Crystal & System & Functional & Remark & Distance from Ir to its nearest atom [Å] \\
\hline
an extra Ir atom in amorphous Al2SiO5 & charge -1, mean over cells' lowest sites & r²SCAN & this method missed its lab check; a learned potential made the glass & 2.05 \\
Ir atom dissolved interstitially in amorphous Ta$_2$O$_5$ & charge -1, mean over cells' lowest sites & r²SCAN & this method missed its lab check; a learned potential made the glass & 2.01 \\